Formula, Symmetry, Case, Method, Remark, Specific surface energy [J/m²], measured
NbCo₃(0001) surface, "P6₃/mmc, #194", 8.3 Å thick film, rSCAN, doubtful: it includes the strain energy of another functional's geometry, 2.9, -
Rh2O3(II)-type diindium trioxide(100) surface, -, 16.0 Å thick film, MACE-MPA-0+D3(BJ) (machine-learned potential), -, 1.4, -
ordered Ge₀.₅Si₀.₅O₂(100) surface, "Pmn2₁, #31", 5.6 Å thick film, LDA, doubtful: it includes the strain energy of another functional's geometry, 1.7, -
Ca₃Au(100) surface, "Pnma, #62", 11.7 Å thick film, MACE-MPA-0 (machine-learned potential), -, 0.5, -
Li₃Au(110) surface, "Fm3̄m, #225", 11.0 Å thick film, PBE, doubtful: it includes the strain energy of another functional's geometry, 0.7, -
ThRhGa, P-62m, "(10-10) surface, 6.1 Å film", PET-OMat-S (machine-learned potential), -, 1.3, -
NiAl₃ (nickel trialuminide), "Pnma, #62", "(010) surface plane, 3.7 Å thick film", r²SCAN, doubtful: it includes the strain energy of another functional's geometry, 1.8, -
Ge₂Si₃C₃Sn₂(112̄0) surface, "R3m, #160", 7.3 Å thick film, PBE, -, 0.8, -
RuCoGa2, P4/mmm, "(110) surface, 4.1 Å film", PBE, doubtful: it includes the strain energy of another functional's geometry, 1.6, -
CuInTe2, C2/m, "(010) surface, 6.2 Å film", PBE, -, 0.3, -
CoPdSi2, P21/m, "(010) surface, 6.6 Å film", PBE, -, 1.7, -
Ru (elemental ruthenium), -, "(0001) surface plane, 12.9 Å thick film", r2SCAN+rVV10, -, 3.2, -
Pt2Mo-type MoNi₂(110) surface, "Immm, #71", 8.4 Å thick film, PBE, doubtful: it includes the strain energy of another functional's geometry, 2.2, -
IrCoSi2, P21, "(001) surface, 13.7 Å film", PBEsol, -, 1.8, -
Ru₂Al₃(001) surface, "I4/mmm, #139", 7.1 Å thick film, r²SCAN, -, 1.5, -
Bi₂O₂Se (bismuth oxyselenide), "I4/mmm, #139", "(101) surface plane, 3.7 Å thick film", PBE+D3(BJ), doubtful: it includes the strain energy of another functional's geometry, 0.6, -
ordered WGe₀.₅Si₁.₅(010) surface, "Amm2, #38", 9.1 Å thick film, AM05, doubtful: it includes the strain energy of another functional's geometry, 2.4, -
CaZn₃O₄(010) surface, "Amm2, #38", 3.9 Å thick film, PBEsol, "doubtful: the cells may differ in a second way, such as a distortion that only some of them made, so their differences needn't come from the stated change", 2.6, -
vacancy-ordered double perovskite caesium hafnium chloride(111) surface, -, 11.9 Å thick film, optB88-vdW, doubtful: it includes the strain energy of another functional's geometry, 0.2, -
TiMoCo, Ima2, "(010) surface, 5.8 Å film", PET-OMAD-S (machine-learned potential), -, 2.7, -
ordered AlP₀.₅Sb₀.₅(112̄0) surface, "R3m, #160", 10.3 Å thick film, r2SCAN+rVV10, doubtful: it includes the strain energy of another functional's geometry, 0.8, -
AlTaO4, C2/m, "(001) surface, 18.4 Å film", r2SCAN+D3(BJ)-ATM, -, 1.1, -
GaP (gallium monophosphide), -, "(110) surface plane, 5.8 Å thick film", MACE-MPA-0 (machine-learned potential), -, 0.7, "surface energy = 0.94 J/m² ((110) face, fracture energy, fracture experiments)"
PdCuSn₂(010) surface, "Pnnm, #58", 14.1 Å thick film, RPBE, doubtful: it includes the strain energy of another functional's geometry, 0.8, -